DFT results

* PbSi3 (P-4m2): PBEsol bulk modulus 67 GPa
* tetragonal FeCo₃Al₄ (P4/mmm): SevenNet-l3i5 (machine-learned potential) volume 11.7 Å³ per atom
* tetragonal Ni₅GeSi (P4/mmm): PET-OMat-S (machine-learned potential) (remark: without LO-TO splitting) highest zone-center phonon 406 cm⁻¹
* orthorhombic Ni₃Fe₂Co (Amm2): MEAM (force field) volume 11.4 Å³ per atom
* Nb2Fe3Pt3 (Pmmm): PBEsol magnetic moment 0.44 μB per atom
* monoclinic BaO₆ (C2/c), +3.6% [001]/[010] shear strain: r2SCAN density of states within about 0.4 eV of the Fermi level 0.620 states/eV per atom, energy relative to the unstrained cell 1.392 meV/atom, shear stress 0.755 GPa
* Ta7Ge (I4/mmm): PBEsol density 16.04 g/cm³, mean distance to the nearest neighbour 2.804 Å, lattice constant a 4.612 Å, lattice constant c 13.04 Å, mean distance from the Ta site to its first shell of neighbours 2.954 Å
* monoclinic Hf₂NbVO₈F₂ (Cm): r2SCAN shortest distance from Hf to its first shell of neighbours 1.960 Å, longest distance from Hf to its first shell of neighbours 2.154 Å